Crystal, Symmetry, Theory, Result
AmScSb, P4/nmm, r²SCAN+rVV10, unscreened plasma energy of free electrons 2.06 eV; least unscreened plasma energy over polarisations 1.72 eV; lowest plasmon 13.87 eV; sunlight absorbed by an opaque piece 63 %; daylight through a 10 nm film 47 %; width of hyperbolic range 0.00 eV
Ba4Au3Ge, Pmm2, r2SCAN, unscreened plasma energy of free electrons 2.63 eV; least unscreened plasma energy over polarisations 1.46 eV; lowest plasmon 7.36 eV; plasmonic quality −ε1/ε2 at 633 nm 0.16; sunlight absorbed by an opaque piece 52 %; daylight through a 10 nm film 46 %
Au3Ge2, Cmcm, r2SCAN, unscreened plasma energy of free electrons 5.58 eV; least unscreened plasma energy over polarisations 4.48 eV; lowest plasmon 11.72 eV; plasmonic quality −ε1/ε2 at 633 nm 0.82; sunlight absorbed by an opaque piece 26 %; daylight through a 10 nm film 17 %
SrRhPdSn2, I-4m2, r2SCAN, unscreened plasma energy of free electrons 4.73 eV; least unscreened plasma energy over polarisations 4.33 eV; lowest plasmon 12.08 eV; plasmonic quality −ε1/ε2 at 633 nm 0.29; sunlight absorbed by an opaque piece 42 %; daylight through a 10 nm film 46 %
Ca4Pd2Zn3, C2/m, r2SCAN, unscreened plasma energy of free electrons 3.70 eV; least unscreened plasma energy over polarisations 3.15 eV; lowest plasmon 10.28 eV; plasmonic quality −ε1/ε2 at 633 nm 1.2; sunlight absorbed by an opaque piece 32 %; daylight through a 10 nm film 46 %
SrMg3Rh, P21/m, r2SCAN, unscreened plasma energy of free electrons 3.99 eV; least unscreened plasma energy over polarisations 3.57 eV; lowest plasmon 8.59 eV; plasmonic quality −ε1/ε2 at 633 nm 0.92; sunlight absorbed by an opaque piece 31 %; daylight through a 10 nm film 37 %
AcPaNi2Si2, P-3m1, r2SCAN, unscreened plasma energy of free electrons 1.78 eV; lowest plasmon 14.28 eV; sunlight absorbed by an opaque piece 48 %; daylight through a 10 nm film 25 %; width of hyperbolic range 0.00 eV; mean interband ε2 from 800 to 2500 nm 31
La8ZnGa2, C2/m, r2SCAN, unscreened plasma energy of free electrons 2.17 eV; least unscreened plasma energy over polarisations 1.92 eV; lowest plasmon 11.41 eV; plasmonic quality −ε1/ε2 at 633 nm 0.41; sunlight absorbed by an opaque piece 33 %; daylight through a 10 nm film 19 %
TiTaC2, P4/mmm, r2SCAN, unscreened plasma energy of free electrons 6.43 eV; lowest plasmon 23.34 eV; sunlight absorbed by an opaque piece 47 %; daylight through a 10 nm film 46 %; width of hyperbolic range 0.00 eV; mean interband ε2 from 800 to 2500 nm 7.9
Ca2Ir3Si5, C2/c, r2SCAN, unscreened plasma energy of free electrons 2.28 eV; least unscreened plasma energy over polarisations 1.78 eV; lowest plasmon 18.78 eV; sunlight absorbed by an opaque piece 51 %; daylight through a 10 nm film 34 %; width of hyperbolic range 0.00 eV
Cu4Au4Zn3, Immm, r2SCAN, unscreened plasma energy of free electrons 7.96 eV; least unscreened plasma energy over polarisations 7.41 eV; plasmonic quality −ε1/ε2 at 633 nm 2.9; sunlight absorbed by an opaque piece 18 %; daylight through a 10 nm film 46 %; width of hyperbolic range 0.00 eV
Mg5Ga5Al2, C2/m, r2SCAN, unscreened plasma energy of free electrons 6.43 eV; least unscreened plasma energy over polarisations 6.23 eV; lowest plasmon 13.40 eV; plasmonic quality −ε1/ε2 at 633 nm 0.88; sunlight absorbed by an opaque piece 20 %; daylight through a 10 nm film 12 %